First-principles data

[r2SCAN with HSE06 band edges] B₂CS (No. 122), B self-interstitial (Bᵢ) (remark: further charges may be stable): zero-phonon line for hole capture in charge state 0 = 1.31 eV, dFC (hole capture, initial charge state 0) = 0.18 eV, average phonon energy for hole capture in charge state 0 = 121 meV, free-to-bound emission peak (radiative hole capture, initial q = 0) = 1.13 eV, emission FWHM at 300 K for hole capture in charge state 0 = 0.35 eV
[r2SCAN with HSE06 band edges] MgSO4 (Pnma), V on Mg's site: ZPL energy for electron capture by the +1 charge state = 4.38 eV, Franck–Condon relaxation energy on electron trapping by the +1 charge state = 1.22 eV, mean phonon energy of the q → q − 1 electron-capture transition with q = +1 = 100 meV, lower bound on the HR factor for electron capture at charge +1 = 12.2, classical barrier for nonradiative electron capture in the +1 charge state = 2.04 eV, Eem (radiative e⁻ capture, initial charge +1) = 3.16 eV
[r2SCAN+rVV10 with HSE06 band edges] Mg4TeSe3 (R3m), interstitial Te (remark: further charges may be stable): zero-phonon line for hole capture in charge state -2 = 1.46 eV
[DD-RSH-CAM] zinc-blende GaAs (F-43m), Au on Ga's site (remark: further charges may be stable): zero-phonon line for hole capture in charge state -2 = 0.92 eV, free-to-bound emission peak (radiative hole capture, initial q = -2) = 0.78 eV
[HSE06] zinc-blende Ge₀.₅Si₀.₅, Ni substitutional on Si (NiSi) (remark: further charges may be stable): ZPL energy for electron capture by the 0 charge state = 0.64 eV, Franck–Condon relaxation energy on electron trapping by the 0 charge state = 0.18 eV, mean phonon energy of the q → q − 1 electron-capture transition with q = 0 = 28 meV, Eem (radiative e⁻ capture, initial charge 0) = 0.46 eV, full width at half maximum of the emission band at 300 K for electron capture at charge 0 = 0.24 eV
[r2SCAN with HSE06 band edges] monoclinic SrNb₂O₆, W substitutional on Nb (WNb), site 4e at 0.01 0.53 0.14: zero-phonon line for hole capture in charge state 0 = 4.08 eV, dFC (hole capture, initial charge state 0) = 0.76 eV, average phonon energy for hole capture in charge state 0 = 84 meV, lower limit of the Huang-Rhys parameter for hole capture at q = 0 = 9.1, classical barrier for nonradiative hole capture in charge state 0 = 3.60 eV, free-to-bound emission peak (radiative hole capture, initial q = 0) = 3.32 eV
[r2SCAN with HSE06 band edges] orthorhombic BaTiO₃, Mn substitutional on Ti (MnTi) (remark: By its imaginary polar vibration the perfect crystal would distort at 0 K, and these numbers are for the undistorted form): zero-phonon line for hole capture in charge state -1 = 2.37 eV, dFC (hole capture, initial charge state -1) = 1.15 eV, average phonon energy for hole capture in charge state -1 = 63 meV, lower limit of the Huang-Rhys parameter for hole capture at q = -1 = 18.2, classical barrier for nonradiative hole capture in charge state -1 = 0.32 eV, free-to-bound emission peak (radiative hole capture, initial q = -1) = 1.22 eV
[r2SCAN with HSE06 band edges] ilmenite-type LiNbO3 (R-3), Nb on Li's site (remark: further charges may be stable): zero-phonon line for hole capture in charge state +3 = 3.82 eV
[r2SCAN with HSE06 band edges] alpha-Mg₂V₂O₇, Co substitutional on Mg (Co_{Mg}), site 4e at 0.15 0.12 0.46: ZPL energy for electron capture by the +2 charge state = 4.03 eV, Franck–Condon relaxation energy on electron trapping by the +2 charge state = 0.52 eV, mean phonon energy of the q → q − 1 electron-capture transition with q = +2 = 96 meV, Eem (radiative e⁻ capture, initial charge +2) = 3.51 eV, full width at half maximum of the emission band at 300 K for electron capture at charge +2 = 0.54 eV
[r2SCAN with HSE06 band edges] double perovskite Sr₂MgMoO₆ (No. 87), Li substitutional on Sr (LiSr): ZPL energy for electron capture by the 0 charge state = 2.61 eV, Franck–Condon relaxation energy on electron trapping by the 0 charge state = 1.14 eV, mean phonon energy of the q → q − 1 electron-capture transition with q = 0 = 51 meV, lower bound on the HR factor for electron capture at charge 0 = 22.4, classical barrier for nonradiative electron capture in the 0 charge state = 0.47 eV, Eem (radiative e⁻ capture, initial charge 0) = 1.47 eV
[r2SCAN+rVV10 with HSE06 band edges] CdBeTe₂ (No. 122), Te self-interstitial (Teᵢ): zero-phonon line for hole capture in charge state -2 = 1.87 eV, dFC (hole capture, initial charge state -2) = 0.52 eV, free-to-bound emission peak (radiative hole capture, initial q = -2) = 1.35 eV
[r2SCAN with HSE06 band edges] YAlF₆ (No. 225), Ti substitutional on Al (TiAl): zero-phonon line for hole capture in charge state 0 = 5.68 eV, free-to-bound emission peak (radiative hole capture, initial q = 0) = 3.98 eV
[r2SCAN with HSE06 band edges] alpha-Bi₂O₃, Sn substitutional on Bi (SnBi), site 4e at 0.02 0.18 0.36: zero-phonon line for hole capture in charge state -1 = 1.70 eV, dFC (hole capture, initial charge state -1) = 0.89 eV, average phonon energy for hole capture in charge state -1 = 39 meV, lower limit of the Huang-Rhys parameter for hole capture at q = -1 = 22.6, classical barrier for nonradiative hole capture in charge state -1 = 0.19 eV, free-to-bound emission peak (radiative hole capture, initial q = -1) = 0.82 eV
[r2SCAN with HSE06 band edges] HfO₂ (No. 29), Co substitutional on Hf (CoHf): ZPL energy for electron capture by the -1 charge state = 3.70 eV, Franck–Condon relaxation energy on electron trapping by the -1 charge state = 1.09 eV, mean phonon energy of the q → q − 1 electron-capture transition with q = -1 = 64 meV, lower bound on the HR factor for electron capture at charge -1 = 17.1, classical barrier for nonradiative electron capture in the -1 charge state = 1.55 eV, Eem (radiative e⁻ capture, initial charge -1) = 2.60 eV
[r2SCAN with HSE06 band edges] Sr₂VN₃ (No. 15), vanadium self-interstitial: ZPL energy for electron capture by the +5 charge state = 1.40 eV, Franck–Condon relaxation energy on electron trapping by the +5 charge state = 0.29 eV, mean phonon energy of the q → q − 1 electron-capture transition with q = +5 = 80 meV, Eem (radiative e⁻ capture, initial charge +5) = 1.10 eV, full width at half maximum of the emission band at 300 K for electron capture at charge +5 = 0.38 eV
[r2SCAN with HSE06 band edges] Sr₄RhTaO₈ (No. 65), W substitutional on Ta (WTa): zero-phonon line for hole capture in charge state 0 = 2.58 eV, dFC (hole capture, initial charge state 0) = 0.73 eV, average phonon energy for hole capture in charge state 0 = 63 meV, lower limit of the Huang-Rhys parameter for hole capture at q = 0 = 11.6, classical barrier for nonradiative hole capture in charge state 0 = 1.18 eV, free-to-bound emission peak (radiative hole capture, initial q = 0) = 1.85 eV